According to r²SCAN+D4, Hg2OCl2 in P-1 has an E_f of -0.67 eV per atom.
At the r²SCAN level, AlPr2O3N in Immm, No. 71 shows an E_f of -2.94 eV per atom.